DFT results

crystal & space group & system & method & remark & result \\
\hline
NaZnTeH & R-3m & - & r²SCAN & - & mean electron mass 0.31 electron masses \\
MgGa3 & P4/mmm & - & r²SCAN & - & lattice constant a 4.148 Å; lattice constant c 4.116 Å; density 5.473 g/cm³; mean distance to the nearest neighbour 2.922 Å \\
Na2TaBiO6 & R3, no. 146 & under biaxial strain of +1.6% in the (10-10) plane & DD-r²SCANH & - & calculated smallest direct gap 3.273 eV \\
Cd2Zn3Se4Te & Imm2 & - & r²SCAN & doubtful & hole mass (harmonic mean over directions) 0.297 m_e \\
PdGa & Pnma, no. 62 & - & HSE & without LO-TO splitting & top optical phonon 212 cm⁻¹ \\
RbCdInBr6 & P312 & - & DD-RSH-CAM & - & calculated band gap 5.6 eV \\
LiAuH2 & R-3m & -3% uniaxial strain along [11-20], other dimensions held & r²SCAN & without LO-TO splitting & top optical phonon 2054 cm⁻¹ \\
PbSi2Ge2 & Cm, no. 8 & - & r²SCAN & - & energy of formation 0.2 eV per atom \\
Zr2TiMnAl3 & P6mm, no. 183 & - & SevenNet-l3i5 (machine-learned potential) & doubtful: this method may have relaxed the cell to another structure than the given one & elastic constant C44 44.89 GPa; highest zone-centre vibration of the computed cell 503.3 cm⁻¹ \\
GaPSe4 & P-42c, no. 112 & - & PET-OMat-S+D3(BJ) (machine-learned potential) & doubtful: it relaxed to a cell whose proportions differ from the given one's by over 8% & volume 27 Å³ per atom \\
Cd3S2Te & Cmc21 & - & DD-r²SCANH & - & calculated band gap 2.3 eV \\
Zr3B4 & Immm, no. 71 & - & GGA-PBEsol & without LO-TO splitting & top optical phonon 709 cm⁻¹ \\